Calculated properties

ScAl3S4F4 (P3m1, no. 156), using the Al3GaS4F4 cell parameters by r2SCAN+D3(BJ) → calculated minimum direct band gap 3.969 eV
ordered Sr0.5Ca0.5S2 (C2/m, no. 12) by B1WC → calculated minimum direct band gap 1.452 eV
HfZrTiPtS8 (P2/m, no. 10) by HSE06 → calculated minimum direct band gap 1.206 eV, optical transition energy (median) 4.220 eV
AuRhS2 (P6_3/mmc, no. 194) by HSE06 → calculated minimum direct band gap 2.103 eV
La3Al15Zr5O37 (Cc, no. 9), using the La3Al15Ti5O37 cell parameters by HSE06 (remark: doubtful: the cells may differ in a second way, such as a distortion that only some of them made, so their differences needn't come from the stated change) → calculated minimum direct band gap 5.422 eV
SbGaCl6 (R-3, no. 148) by LDA → calculated minimum direct band gap 2.127 eV
Pb3Ge2O7 (R-3c, no. 167), using the Pb3Si2O7 cell parameters by HSE06 → calculated minimum direct band gap 2.782 eV
cesium lead triiodide (Cmcm, no. 63) by B1WC → calculated minimum direct band gap 3.241 eV
cubic calcium metasilicate perovskite (Pm-3m, no. 221) by HSE06 → calculated minimum direct band gap 6.913 eV, harmonic mean of the directional hole effective masses 0.856 m0
CdSn4Se5 (I4/m), +1.5% biaxial strain in the (001) plane by rMS-RPBEl (remark: doubtful: the gap is so narrow that the bands may be crossed or inverted) → calculated minimum direct band gap 0.312 eV
BaSrLaTaO6 (Cm, no. 8), +3% uniaxial deformation along [001] by PBEsol → calculated minimum direct band gap 3.781 eV
87R-SiC (R3m), +0.75% uniaxial strain along [1-100] by HSE06 → calculated minimum direct band gap 4.078 eV, strain energy 0.890 meV per atom, stress along the uniaxial loading direction (positive for tension) 3.692 GPa [lab value: unstrained SiC (3C, F-43m): smallest direct gap 6.0 eV (298 K)]